DFT results

| formula | space group | functional | result |
|---|---|---|---|
| YSbAs2 | Pm | r²SCAN+rVV10 | elastic stiffness C46 4.7 GPa |
| orthorhombic ScCoGa$_{2}$ | Cmcm | r2SCAN meta-GGA | unscreened plasma energy of the conduction electrons 4.27 eV; smallest principal value of unscreened ħω_p 3.96 eV; first (lowest) plasmon energy 15.41 eV; solar absorptance of an opaque sample 44 %; daylight transmittance of a 10 nm film 26 %; hyperbolic spectral bandwidth Δ(ħω) 0.00 eV |
| tetragonal Ba$_{2}$HI$_{2}$F | P$\bar{4}$m2 | r²SCAN+rVV10 | cell volume per atom 28.4 Å^3/atom |
| trigonal Cs$_{3}$TlMo$_{2}$O$_{8}$ | P$\bar{3}$m1 | r2SCAN meta-GGA | cell volume per atom 22.3 Å^3/atom |